Calculated properties

According to r2SCAN meta-GGA, the (001) surface of Ir2Pt3Ga (C2/m) has a surface energy of 1.4 J/m².
At the r²SCAN+rVV10 level, a (0001) slab of Th3N4 (thorium(IV) nitride) (No. 166) shows a surface energy of 1.3 J/m².